Compound & Symmetry & Method & 2p-projected electron count per N site in the occupied bands & Centre of gravity of the occupied N 2p states with respect to the top of the valence band [eV] \\
\hline
C$_{16}$H$_{14}$N$_2$O & P$\bar{1}$ & r²SCAN+rVV10 & 3.5 & -5.76 \\